TaCoNi2 (space group I-4m2) by MS-PBEl → electronic DOS in a window of about ±0.2 eV centered on the Fermi energy 0.796 states/eV per atom, average v<sub>F</sub> 2.665 10⁵ m/s
Sc2HfIn (space group P4/mmm), (110) surface, 4.6 Å film by HSE03+SOC → vacuum work function 3.69 eV
SrNi<sub>3</sub> (space group R-3m, rhombohedral) by SevenNet-l3i5 (machine-learned potential) → volume 15.6 Å³/atom
Ta2W2C3Si (space group C2/m), (010) surface, 7.7 Å film by r2SCAN meta-GGA → electronic DOS in a window of about ±0.2 eV centered on the Fermi energy 0.414 states/eV per atom
CsLaSnF<sub>6</sub> (space group P321, trigonal) by PET-MAD-S 1.6 (machine-learned potential) → volume 17.5 Å³/atom
Zr<sub>3</sub>GeO<sub>8</sub> (space group I-42m, tetragonal), neutral lithium interstitial, pure-element reservoirs, 24-atom supercell by r2SCAN meta-GGA → energy of formation 1.65 eV
ScNbO<sub>4</sub>(110) surface (space group C2/m, monoclinic), 3.7 Å thin film by r2SCAN+rVV10 → E<sub>vac</sub> − E<sub>VBM</sub> 7.35 eV
BaCaMgMoO<sub>6</sub> (space group F-43m, cubic) by DFT-LDA → volume 12.1 Å³/atom
Nb<sub>5</sub>Si<sub>3</sub> (space group Fmmm, orthorhombic), yttrium atom occupying a niobium lattice site (site 3 of 3), 1 out of 20 by DFT (PBEsol) → substitutional energy 0.75 eV
CsCl-type RuSi, rhodium atom occupying a silicon lattice site, 1 out of 16 by HSE06 hybrid DFT → electronic DOS in a window of about ±0.4 eV centered on the Fermi energy 0.145 states/eV per atom
ZrMoTe<sub>4</sub> (space group Cm, monoclinic), 2D sheet, 1L nanosheet by v2-sregTM → vacuum work function 5.32 eV
IrAl<sub>3</sub> (space group P6<sub>3</sub>/mmc, hexagonal), tin atom occupying an iridium lattice site, dopant: Sn, 25% by optB88-vdW → electronic DOS in a window of about ±0.4 eV centered on the Fermi energy 0.231 states/eV per atom
Sr2Sb2Te (space group I4/mmm), (101) surface, 8.3 Å film by MS0 → E<sub>vac</sub> − E<sub>VBM</sub> 2.80 eV
IrInO4 (space group P2/c), neutral In vacancy, 24-atom cell by DFT (PBEsol) → electronic DOS in a window of about ±0.4 eV centered on the Fermi energy 0.633 states/eV per atom
Hf3PdNiAuAl3 (space group P3), neutral Pd-on-Hf antisite, 27-atom cell, from the pure elements by DFT (PBEsol) → energy of formation 0.79 eV
HfPtSe<sub>3</sub>Te (space group Pm, monoclinic) by rev-vdW-DF2 → volume 24.4 Å³/atom
Sr2SnS3 (space group C2/c), (001) surface, 4.0 Å film by r2SCAN+rVV10 → EA 2.85 eV
FeCN2 (space group P63/mmc), (11-20) surface, 7.6 Å film by DFT (PBEsol) (remark: not the ground state) → total magnetic moment per atom 0.90 μ_B/atom
Hf<sub>2</sub>TiVTa<sub>4</sub>Ge<sub>4</sub> (space group Amm2, orthorhombic) by r2SCAN meta-GGA (remark: doubtful: the cell and its end members may not have kept one structure) → energy of mixing ΔE<sub>mix</sub> (reference states: HfTiTa<sub>2</sub>Ge<sub>2</sub> and HfVTa<sub>2</sub>Ge<sub>2</sub>, both in space group I4mm) -1.324 meV per atom
Pd2PtNi5 (space group Cmmm) by DFT (PBEsol) → ρ 11.99 g/cm^3, average nearest-neighbor distance ⟨d<sub>NN</sub>⟩ 2.539 Å, cell parameter a 7.167 Å, lattice constant b 7.359 Å, lattice constant c 3.685 Å, average distance from Pt to its 12 nearest neighbors 2.599 Å
ordered Hg<sub>0.5</sub>Zn<sub>0.5</sub>O(110) surface (space group I-42d, tetragonal), 3.5 Å thin film by r2SCAN meta-GGA → average nearest-neighbor distance ⟨d<sub>NN</sub>⟩ 1.889 Å, z<sub>max</sub> − z<sub>min</sub> of the slab's atomic positions 2.634 Å, minimum nearest-neighbour distance 1.822 Å
Fe2CoNi2 (space group R-3m), (10-11) surface, 8.6 Å film by r2SCAN meta-GGA → total magnetic moment per atom 1.82 μ_B/atom
AgC<sub>4</sub>NH<sub>3</sub>I (space group P-1, triclinic), gallium atom occupying a carbon lattice site (site 3 of 4), 1 out of 16 by r2SCAN+D3(BJ) → substitutional energy 2.39 eV
Nb5Fe (space group C2/m) by HSE06 hybrid DFT → total magnetic moment per atom 0.13 μ_B/atom